formula & space group & system & theory & result \\
\hline
WNi5PtCu5 & Cm & - & SevenNet-l3i5 (machine-learned potential) & bulk modulus B 188 GPa \\
La3CoGa3Sn2 & P-62m & (10-10) surface, 6.4 Å film & DFT-PBEsol & density of states N(E) averaged over approximately EF ± 0.2 eV 0.663 states/eV per atom \\